compound	system	functional	remark	result
a-SiO2 slab with 4.1 surface OH per nm²	reaction O-H* + MoF6 → O-MoF5* + HF at a full inhibitor layer of butylphosphonic acid (bound by BuPO3H2 + OH* → PC4H10O3* + H2O; 3.4 per nm²), surface cell area 1.45 nm²	r2SCAN+rVV10	not checked against measurements; one patch of a glass that a learned potential made; the slab has a lower form	apparent barrier (transition state vs. separated reactants) 1.75 eV; Ea from the adsorbed state 2.73 eV; ΔE_rxn (separated reactants → adsorbed products) 1.19 eV; overall reaction energy, separated reactants to separated products 1.24 eV
clean Ru(0001) surface	reaction [C6H13S]* + Hf(NMe2)4 → NMe2* + [C6H13S]Hf(NMe2)3 (Hf(NMe2)4 = tetrakis(dimethylamido)hafnium) at a full inhibitor layer of hexanethiol (bound by HexSH → C6H13S* + ½ H2; 5.7 per nm²), less one molecule per cell,, surface cell area 1.57 nm²	optB88-vdW//r2SCAN+rVV10	not checked against measurements; from a constrained structure, not a true saddle	apparent barrier (transition state vs. separated reactants) 4.19 eV; Ea from the adsorbed state 5.16 eV
clean W(110) surface	reaction MoF6 → MoF5* + F* at a full inhibitor layer of acetic acid (bound by AcOH → C2H3O2* + ½ H2; 7.4 per nm²), less one molecule per cell,, surface cell area 1.48 nm²	r2SCAN+rVV10	not checked against measurements	apparent barrier (transition state vs. separated reactants) -0.96 eV; inhibitor-induced shift in transition-state energy (inhibited minus uninhibited surface, each at its best site) 2.28 eV
a-HfO2 slab with 6.7 surface OH per nm²	reaction [C4H10N]* + Hf(NMe2)4 → NMe2* + [C4H10N]Hf(NMe2)3 (Hf(NMe2)4 = tetrakis(dimethylamido)hafnium) at a full inhibitor layer of butylamine (bound by BuNH2 + OH* → C4H10N* + H2O; 4.2 per nm²), less one molecule per cell,, surface cell area 1.19 nm²	HSE06-D3(BJ)//r2SCAN+rVV10	not checked against measurements; from a constrained structure, not a true saddle; one patch of a glass that a learned potential made; the constraint may raise the top; the products lie above the transition state	apparent barrier (transition state vs. separated reactants) 0.07 eV
a-Al2O3 slab with 7.2 surface OH per nm²	reaction O-H* + Mo(PhEt)2 → O-Mo(PhEt)(PhEt·H)* (Mo(PhEt)2 = bis(ethylbenzene)molybdenum) at a full inhibitor layer of (dimethylamino)trimethylsilane (bound by SiMe3(NMe2) + H* → SiC3H9* + C2H7N; 2.7 per nm²), surface cell area 1.11 nm²	rev-vdW-DF2//r2SCAN+rVV10	not checked against measurements; a spectator ligand has slipped on or left its metal; one patch of a glass that a learned potential made; the slab has a lower form	apparent barrier (transition state vs. separated reactants) 3.53 eV; inhibitor-induced shift in transition-state energy (inhibited minus uninhibited surface, each at its best site) 3.07 eV; ΔE_rxn (separated reactants → adsorbed products) 2.48 eV
amorphous Si3N4 with 4.3 NH2 and 4.3 NH per nm²	reaction [C7H5O2]* + Ru(EtCp)2 → EtCp* + [C7H5O2]Ru(EtCp) (Ru(EtCp)2 = bis(ethylcyclopentadienyl)ruthenium) at a full inhibitor layer of benzoic acid (bound by PhCOOH + NH2* → C7H5O2* + NH3; 4.3 per nm²), less one molecule per cell,, 1.16 nm² cell	optB88-vdW//r2SCAN+rVV10	not checked against measurements; from a constrained structure, not a true saddle; its edge-sharing tetrahedra may be unusually reactive; one patch of a glass that a learned potential made; the slab has a lower form	apparent barrier (transition state vs. separated reactants) 5.86 eV; Ea from the adsorbed state 6.92 eV
bare Mo(110)	reaction Mo(NtBu)2(NMe2)2 → Mo(NtBu)(NMe2)2* + NtBu* (Mo(NtBu)2(NMe2)2 = bis(tert-butylimido)bis(dimethylamido)molybdenum) at a full inhibitor layer of aniline (bound by aniline → C6H6N* + ½ H2; 2.6 per nm²), less one molecule per cell,, 1.54 nm² cell	rev-vdW-DF2//r2SCAN+rVV10	not checked against measurements	apparent barrier (transition state vs. separated reactants) 0.87 eV; Ea from the adsorbed state 1.78 eV; inhibitor-induced shift in transition-state energy (inhibited minus uninhibited surface, each at its best site) 5.08 eV; ΔE_rxn (separated reactants → adsorbed products) 0.76 eV